ωB97X-D3(BJ) predicts that the reaction of InCl2F with HF to form InClF2 and HCl in the gas phase has a d(In-Cl) for the reacting bond of reactant 1 of 2.28 Å, a MBO of the reacting In–Cl bond in reactant 1 of 1.07, a net charge on the In atom in reactant 1 by Hirshfeld partitioning of 0.77 e, a separation between the H and F atoms of the second reactant's reacting bond of 0.93 Å and a MBO of the reacting H–F bond in reactant 2 of 0.97.
ωB97X-D3(BJ) predicts that the vapor-phase conversion of InCl3 and Ga(CH3)3 into In(CH3)Cl2 and Ga(CH3)2Cl by exchange of ligands has a d(In-Cl) for the reacting bond of reactant 1 of 2.28 Å, a MBO of the reacting In–Cl bond in reactant 1 of 1.06, a net charge on the In atom in reactant 1 by Hirshfeld partitioning of 0.67 e, a separation between the Ga and C atoms of the second reactant's reacting bond of 1.97 Å, a MBO of the reacting Ga–C bond in reactant 2 of 1.03 and a gallium partial charge in reactant 2 (Hirshfeld scheme) of 0.52 e.
ωB97X-D3(BJ) predicts that gas-phase protolytic ligand exchange between InCl3 and (CH3)3CNH2 forming In((CH3)3CNH)Cl2 and HCl has a d(In-Cl) for the reacting bond of reactant 1 of 2.28 Å, a MBO of the reacting In–Cl bond in reactant 1 of 1.06, a net charge on the In atom in reactant 1 by Hirshfeld partitioning of 0.67 e, a separation between the H and N atoms of the second reactant's reacting bond of 1.02 Å and a MBO of the reacting H–N bond in reactant 2 of 0.99.
ωB97X-D3(BJ) predicts that the product complex of the gas-phase silylation InCl3 + Si2Cl6 → In(SiCl3)Cl2 + SiCl4 (singlet) has an In-Cl bond length (bond that breaks during the reaction) of 2.82 Å, a bond order (Mayer) of the In–Cl bond broken on going from reactants to products of 0.23, a length of the Si-Si bond cleaved in the reaction of 4.70 Å, a MBO(Si–Si), bond broken by the reaction of 0.00, a separation of the indium and silicon atoms between which the reaction forms a bond of 2.52 Å and a Mayer bond order of the In–Si bond formed in the reaction of 0.89.
ωB97X-D3(BJ) gives the gas-phase InCl3 + GeH3 → InCl2 + GeH3Cl abstraction transition state (doublet path) an interatomic distance R(In-Cl) of the cleaving bond of 2.53 Å, a Mayer bond index of the breaking In···Cl bond of 0.51, a length of the forming Ge–Cl bond of 2.46 Å and a Mayer bond index for the forming Ge-Cl bond of 0.56.
ωB97X-D3(BJ) predicts that the gas-phase protolysis InCl3 + CH3CH2OH → In(CH3CH2O)Cl2 + HCl has a d(In-Cl) for the reacting bond of reactant 1 of 2.28 Å, a MBO of the reacting In–Cl bond in reactant 1 of 1.06, a net charge on the In atom in reactant 1 by Hirshfeld partitioning of 0.67 e, a separation between the H and O atoms of the second reactant's reacting bond of 0.96 Å and a MBO of the reacting H–O bond in reactant 2 of 0.98.